{"formula": "TiSi2O6", "sg": "C2", "xc": "PBE+SOC", "remark": "doubtful", "CBM effective mass [m₀]": 5.67}
{"formula": "CO2", "sg": "I-4m2", "xc": "r2SCAN+D3(BJ)", "CBM effective mass [m₀]": 1.30}
{"formula": "MgZnGe2O6", "sg": "R3", "xc": "DFT-PBEsol", "CBM effective mass [m₀]": 0.28}
{"formula": "β-Ge3N4", "sg": "P63/m", "case": "(0001) in-plane biaxial strain of +2%", "xc": "PW91", "CBM effective mass [m₀]": 0.22}
{"formula": "fluorite CdF2", "case": "uniaxial strain ∥ [110]: -4.5%", "xc": "DFT-PBEsol", "CBM effective mass [m₀]": 0.37, "experiment": "unstrained CdF2 (Fm-3m): electron mass 0.4 m_e"}
{"formula": "Pb2BiTaO6 (lead bismuth tantalum oxide)", "sg": "Pmm2", "xc": "DFT-PBEsol", "CBM effective mass [m₀]": 0.51}
{"formula": "Al4PAs3", "sg": "Cm", "case": "(001) in-plane biaxial strain of -2.25%", "xc": "PBEsol+D3(BJ)", "CBM effective mass [m₀]": 0.33}
{"formula": "delafossite CuRhO2", "sg": "R-3m", "case": "-1.6% uniaxial strain along [1-100]", "xc": "GLLB-SC", "remark": "doubtful", "CBM effective mass [m₀]": 0.57}
{"formula": "HgZn3S4 (mercury zinc sulfide)", "sg": "P3m1", "case": "(0001) in-plane biaxial strain of -0.75%", "xc": "DFT-PBE", "CBM effective mass [m₀]": 0.12}
{"formula": "HInO2", "sg": "Pmn21", "case": "uniaxial strain ∥ [001]: +3%", "xc": "DFT-PBEsol", "CBM effective mass [m₀]": 0.23}
{"formula": "In2Ga4AlP7", "sg": "Imm2", "xc": "DFT-PBEsol", "CBM effective mass [m₀]": 0.28}
{"formula": "BaMgS2O7", "sg": "Ama2", "xc": "DFT (r2SCAN)", "remark": "doubtful", "CBM effective mass [m₀]": 0.71}